Calculated properties

Task: estimate the PBEsol+DMFT result for the (110) facet of MgNbOsGa in F-43m (6.6 Å thick film).
Answer: largest local d moment surviving at long times in the paramagnet 0.261 Bohr magnetons, largest unscreened (instantaneous) d-shell local moment 1.780 Bohr magnetons and quasiparticle mass enhancement 1.090

Task: estimate the PBEsol+DMFT result for Cu4NiSi2S7 in P1.
Answer: largest local d moment surviving at long times in the paramagnet 0.685 Bohr magnetons and largest unscreened (instantaneous) d-shell local moment 1.062 Bohr magnetons

Q: What does PBEsol+DMFT give for V substituting for Mo (next to 1 Mo, 3 Ta and 4 W) in Ta2W3Mo4 in P-3m1 (1 in 16)?
A: The largest local d moment surviving at long times in the paramagnet is 0.120 Bohr magnetons and the largest unscreened (instantaneous) d-shell local moment is 1.804 Bohr magnetons.

Q: What does PBEsol+DMFT give for a Ta dopant on a vanadium site (Ta(V)) in TiVPt6 in P4/mmm (1 out of 4)?
A: The largest local d moment surviving at long times in the paramagnet is 1.951 Bohr magnetons and the largest unscreened (instantaneous) d-shell local moment is 2.481 Bohr magnetons.

Task: estimate the PBEsol+DMFT result for the (100) surface of Fe3Al2 in Fdd2 (4.3 Å film) (remark: doubtful: the cell's symmetry or starting geometry may have kept it from a lower structure).
Answer: largest local d moment surviving at long times in the paramagnet 1.611 Bohr magnetons, largest unscreened (instantaneous) d-shell local moment 2.286 Bohr magnetons and quasiparticle mass enhancement 3.762

Q: What does PBEsol+DMFT give for L12 TiCo3 in Pm-3m?
A: The largest local d moment surviving at long times in the paramagnet is 0.373 Bohr magnetons, the largest unscreened (instantaneous) d-shell local moment is 1.616 Bohr magnetons and the quasiparticle mass enhancement is 1.687.

Task: estimate the PBEsol+DMFT result for WMo4N5 in P-6m2.
Answer: largest local d moment surviving at long times in the paramagnet 0.105 Bohr magnetons and largest unscreened (instantaneous) d-shell local moment 1.707 Bohr magnetons

Task: estimate the PBEsol+DMFT result for MnVB6 in Cm.
Answer: largest local d moment surviving at long times in the paramagnet 0.610 Bohr magnetons, largest unscreened (instantaneous) d-shell local moment 1.935 Bohr magnetons and quasiparticle mass enhancement 1.662